DFT-r2SCAN predicts that As1 B1 Si2(110) [I-42d] (7.2 Å thin film) has a surface energy of 1.68 J/m2.
DFT (LDA) predicts that Ga1 N1 Zr3(110) [Cmcm] (9.7 Å thin film) (remark: doubtful: it includes the strain energy of another functional's geometry) has a surface energy of 2.36 J/m2.
DFT-PBEsol gives the (100) surface of Ta2Si [I4/mcm] (9.2 Å film) a surface energy of 3.39 J/m2.
BEEF-vdW predicts that Ca3 Cu1 N2 O1(110) [P4/mmm] (12.3 Å thin film) (remark: doubtful: it includes the strain energy of another functional's geometry) has a surface energy of 0.66 J/m2.
DFT-r2SCAN gives Pt1 Rh2 Ru1(100) [I4/mmm] (5.7 Å thin film) a surface energy of 2.68 J/m2.
HSEsol predicts that Ag2 Ba1 In4 Pd1(10-10) [R-3m] (4.0 Å thin film) (remark: doubtful: it includes the strain energy of another functional's geometry) has a surface energy of 0.85 J/m2.
DFT-HSE06 predicts that Ag3 Si1 Te4(100) [I-42m] (12.3 Å thin film) (remark: doubtful: it includes the strain energy of another functional's geometry) has a surface energy of 0.22 J/m2.
SOGGA gives Bi1 In1 Sn1(100) [I4mm] (7.2 Å thin film) (remark: doubtful: it includes the strain energy of another functional's geometry) a surface energy of 0.46 J/m2.
DFT-PBEsol predicts that Ag2 Sr1 Te2(11-20) [P-3m1] (9.3 Å thin film) has a surface energy of 0.38 J/m2.
HISS predicts that Al3 Ga2 O8(100) [C2/m] (4.5 Å thin film) (remark: doubtful: it includes the strain energy of another functional's geometry) has a surface energy of 1.19 J/m2.
DFT-r2SCAN predicts that Ca1 Ir1 Y1(110) [F-43m] (7.1 Å thin film) has a surface energy of 1.00 J/m2.
PET-MAD-S 1.6 (machine-learned potential) predicts that P1 Sr2(11-20) [R-3m] (11.1 Å thin film) has a surface energy of 0.72 J/m2.
TM predicts that H6 Li1 Rb2 Rh1(11-20) [P-3m1] (5.9 Å thin film) (remark: doubtful: it includes the strain energy of another functional's geometry) has a surface energy of 0.34 J/m2.
DFT-PBEsol predicts that Cd1 Pb2 S1 Te2(11-20) [P-3m1] (13.0 Å thin film) (remark: doubtful: the cells may differ in a second way, such as a distortion that only some of them made, so their differences needn't come from the stated change) has a surface energy of 0.33 J/m2.
DFT-PBEsol gives the (110) surface of ScTi4Rh5 [P4/mmm] (8.4 Å film) a surface energy of 2.00 J/m2.
DFT-PBEsol predicts that Al3 Ga1 In1 Sb5(010) [Imm2] (4.4 Å thin film) has a surface energy of 0.49 J/m2.
r2SCAN+D3(BJ) predicts that α-HGaO2(010) [Pnma] (7.4 Å thin film) (remark: doubtful: it includes the strain energy of another functional's geometry) has a surface energy of 1.64 J/m2.
MACE-MPA-0 (machine-learned potential) gives Al4 Ca2 Cu1 Pd1(010) [Amm2] (8.3 Å thin film) a surface energy of 1.05 J/m2.
SevenNet-0 (machine-learned potential) gives Al1 Cu3 Ni4(100) [I4/mmm] (7.2 Å thin film) a surface energy of 1.77 J/m2.
PBEsol+SOC gives Fe3 Ga2(11-20) [R-3m] (4.0 Å thin film) a surface energy of 1.91 J/m2.
HSEsol gives the (100) surface of Cs3H2F [I4/mmm] (10.8 Å film) (remark: doubtful: it includes the strain energy of another functional's geometry) a surface energy of 0.23 J/m2.
DFT-PBEsol predicts that As2 Bi2 Hf3 Zr1(11-20) [P3m1] (9.8 Å thin film) has a surface energy of 1.53 J/m2.
DFT-HSE06 gives the (010) surface of K2Li2ThS4 [C2/m] (4.1 Å film) a surface energy of 0.43 J/m2.
PET-MAD-S 1.6 (machine-learned potential) predicts that the (100) surface of Ir5Rh4 [I4/mmm] (8.1 Å film) has a surface energy of 2.60 J/m2.